DFT results

Within GW (G₀W₀@r2SCAN), K8SrCaW4ReO20(AsO4) (space group R3) is found to have a computed band gap of 5.9 eV.